| Crystal | System | Theory | Remark | Energy relative to AbBcA BcCaB stacking [meV per unit cell] | Interlayer spacing between the facing atomic planes [Å] |
|---|---|---|---|---|---|
| bilayer of α-In2Se3 (fourfold side down) in AbBcA AbBcA stacking | stacking written from the bottom layer up, anion sites capitalized | optB86b-vdW | not checked against measurements; rough, as the gap is nearly or fully closed; a layer's own planes slip at some shifts, so it may keep its form only by symmetry; sensitive to the choice of valence shells | 111.38 | 3.778 |